crystal & symmetry & system & theory & result \\
\hline
InAgK2P2 & Ibam & - & r²SCAN+rVV10 & modulus of rigidity (G) 18 GPa; Young's modulus of elasticity 45 GPa \\
ZrSc2GeN & Cmcm & - & r²SCAN & formation energy from the elements -1.30 eV/atom \\
W3Ta2Si10 & C2/m & (31-1) facet & r²SCAN & specific surface energy 2.25 J/m^2 \\
Ta6Ca4O19 & I23 & (301) facet & r²SCAN & specific surface energy 1.05 J/m^2 \\